The band of the Mo-N stretch of N bonded to Mo and Si (mixed with the twist of NH2 bonded to two Si; Si-N stretch of N bonded to Mo and Si; one mode per cell) at the reacting site after the step N-H* + MoCl5 → N-MoCl4* + HCl on β-Si3N4(0001) with 6.0 NH2 and 6.0 NH per nm² (1.5 nm² cell) was studied in r²SCAN+rVV10 (remark: other bonds also changed, which the equation doesn't show; the product may have lower forms), where its average length of the bonds undergoing the stretching vibration equals 1.721 Å, its Cartesian force constant of the bonded pair projected onto the bond axis equals 40.8 eV/Å² and its contribution of the assigned motion to the band equals 37 %.

Within DFT-PBEsol, the band of the Si-O stretch of O bonded to Hf and Si (mixed with the Si-O stretch of OH bonded to Si; antisymmetric Hf-O stretch of O bonded to Hf and Si; the lower in wavenumber of 2 such; one mode per cell) at the reacting site after the step O-H* + O-HfCl3* → (O)2HfCl2* + HCl (earlier: HfCl4 binds at O-H and loses Cl as HCl) on amorphous SiO2 with 4.1 OH per nm² (1.5 nm² cell) (remark: one small patch, and a learned potential made the glass; the product may have lower forms) is found to have an average length of the bonds undergoing the stretching vibration of 1.625 Å.

Within DFT-PBEsol, the band of the antisymmetric N-H stretch of weakly hydrogen-bonded NH2 bonded to Ga and Hf (one mode per cell) at the reacting site after the step N-H* + HfCl4 → N-HfCl3* + HCl on NH2/H-terminated GaN(10-10) (one NH2 on each surface Ga, one H on each surface N) (supercell cross-section 1.0 nm²) (remark: the product may have lower forms) is found to have an average length of the bonds undergoing the stretching vibration of 1.031 Å.

Within DFT-PBEsol, the band of the antisymmetric C-H stretch of CH2 bonded to C and N (one mode per cell) at the reacting site after the step Si-H* + Hf(NEtMe)4 → Si-Hf(NEtMe)3* + HNEtMe on H-passivated Si0.5Ge0.5(100)-2×1 surface with one H atom per dimer atom (supercell cross-section 1.2 nm²) (remark: one random arrangement of the alloy; the product may have lower forms) is found to have an average length of the bonds undergoing the stretching vibration of 1.116 Å.

Within r²SCAN+rVV10, the band of the antisymmetric Rh-C stretch of C bonded to O and three Rh (mixed with the skeletal bend at C bonded to O and three Rh; skeletal bend at Rh bonded to C and 9 Rh; 2 modes per cell) at the reacting site after the step CoCp(CO)2 → Co(C5H5)(CO)* + CO* on bare Rh(111) (1.0 nm² cell) (remark: the product may have lower forms) is found to have an average length of the bonds undergoing the stretching vibration of 2.065 Å, a Cartesian force constant of the bonded pair projected onto the bond axis of 2.8 eV/Å² and a contribution of the assigned motion to the band of 54 %.

The band of the antisymmetric Si-N stretch of NH bonded to two Si (mixed with the Si-N stretch of NH2 bonded to Si; 3 modes per cell) on a-Si2N2O surface (1.7 NH2 nm⁻², 3.4 OH nm⁻², 3.4 NH nm⁻²) (supercell cross-section 1.2 nm²) was studied in DFT-PBEsol (remark: one small patch, and a learned potential made the glass), where its average length of the bonds undergoing the stretching vibration equals 1.724 Å.

Within DFT-PBEsol, the band of the N-C stretch of CH3 bonded to N (mixed with the C-C stretch of CH3 bonded to C; the 3rd highest in wavenumber of 3 such; 3 modes per cell) at the reacting site after the step Hf(NEtMe)4 → Hf(NEtMe)3* + NEtMe* on p(2×2) asymmetric-dimer phase of bare Ge(100) (supercell cross-section 1.3 nm²) (remark: another conformer than in r2SCAN+rVV10; the product may have lower forms) is found to have an average length of the bonds undergoing the stretching vibration of 1.463 Å.

Within rev-vdW-DF2, the band of the Si-Cl stretch of Cl bonded to Si (mixed with the Ru-Si stretch of Si bonded to three Cl and Ru; one mode per cell) at the reacting site after the step SiCl4 → SiCl3* + Cl* on bare (0001)-oriented Ru (supercell cross-section 1.0 nm²) (remark: the product may have lower forms) is found to have an average length of the bonds undergoing the stretching vibration of 2.072 Å.

The band of the Si-H stretch of SiH bonded to three Si (4 modes per cell) at the reacting site after the step BCl3(g) → BCl2* + Cl* (at two bonded surface atoms (bare Si and bare Si)) on otherwise H-covered Si(110) (1.3 nm² cell) was studied in DFT-PBEsol (remark: the product may have lower forms), where its average length of the bonds undergoing the stretching vibration equals 1.505 Å.

The band of the O-H stretch of hydrogen-bonded OH bonded to Al and Hf (one mode per cell) at the reacting site after the step O-H* + HfCl4 → O-HfCl3* + HCl on OH/H-terminated AlN(10-10) (one OH on each surface Al, one H on each surface N) (supercell cross-section 0.9 nm²) was studied in r²SCAN+rVV10 (remark: the product may have lower forms), where its average length of the bonds undergoing the stretching vibration equals 0.980 Å, its Cartesian force constant of the bonded pair projected onto the bond axis equals 41.4 eV/Å² and its d_HB(H···O) equals 1.98 Å.

Within r²SCAN+rVV10, the band of the symmetric Si-C stretch of CH3 bonded to Si (one mode per cell) at the reacting site before the step O-SiMe3* + Al2Me6 → O-Al2Me5* + SiMe4 (earlier: SiMe3(NMe2) binds at O-H and loses NMe2 as HNMe2) on hydroxyl-covered (0001) face of alpha-Al2O3 with 15.3 bridged OH groups/nm² (supercell cross-section 1.4 nm²) is found to have an average length of the bonds undergoing the stretching vibration of 1.882 Å, a Cartesian force constant of the bonded pair projected onto the bond axis of 13.7 eV/Å² and a contribution of the assigned motion to the band of 61 %.

The band of the antisymmetric C-H stretch of CH3 bonded to Ga (2 modes per cell) at the reacting site before the step AlMe2* → AlMe* + Me* (earlier: AlMe3 monomer dissociates at its bond to Me) on bare amorphous InGaZnO4 (1.2 nm² cell) was studied in r²SCAN+rVV10 (remark: one small patch, and a learned potential made the glass), where its average length of the bonds undergoing the stretching vibration equals 1.092 Å and its Cartesian force constant of the bonded pair projected onto the bond axis equals 30.7 eV/Å².

Within rev-vdW-DF2, the band of the C-O stretch of O bonded to C and two W (one mode per cell) at the reacting site after the step Ru(dmbd)(CO)3 → Ru(dmbd)(CO)2* + CO* (dmbd = 2,3-dimethylbutadiene) on bare (110)-oriented W (supercell cross-section 1.1 nm²) (remark: the product may have lower forms) is found to have an average length of the bonds undergoing the stretching vibration of 1.377 Å.

Within r²SCAN+rVV10, the band of the antisymmetric Hf-O stretch of O bonded to three Hf (mixed with the skeletal bend at Hf bonded to two Cl and four O; Hf-O stretch of O bonded to two Hf; one mode per cell) at the reacting site after the step O-H* + O-HfCl3* → (O)2HfCl2* + HCl (earlier: HfCl4 binds at O-H and loses Cl as HCl) on amorphous HfO2 with 6.7 OH per nm² (1.2 nm² cell) (remark: one small patch, and a learned potential made the glass; the product may have lower forms) is found to have an average length of the bonds undergoing the stretching vibration of 2.025 Å, a Cartesian force constant of the bonded pair projected onto the bond axis of 9.5 eV/Å² and a contribution of the assigned motion to the band of 43 %.

Within DFT-PBEsol, the band of the antisymmetric C-H stretch of CH3 bonded to Si (6 modes per cell) at the reacting site after the step SiMe3(NMe2) → SiMe3* + NMe2* on bare Ag(111) (1.2 nm² cell) (remark: the product may have lower forms) is found to have an average length of the bonds undergoing the stretching vibration of 1.105 Å.

The band of the antisymmetric Mo-N stretch of NH bonded to three Mo (the higher in wavenumber of 2 such; one mode per cell) at the reacting site after the step NH2* → NH* + H* (earlier: NH2 is adsorbed alone) on bare (110)-oriented Mo (supercell cross-section 1.1 nm²) was studied in rev-vdW-DF2 (remark: the product may have lower forms), where its average length of the bonds undergoing the stretching vibration equals 2.099 Å.